Computed values

Compound & Space group & System & Method & one-third of the trace of the high-frequency dielectric tensor & Zero-frequency electronic refractive index (directional average) \\
\hline
tetragonal Al$_{5}$As$_{3}$P$_{2}$ & I$\bar{4}$m2, #119 & -2% biaxial strain parallel to (110) & r2SCAN+D3(BJ)-ATM & 7.819 & 2.796 \\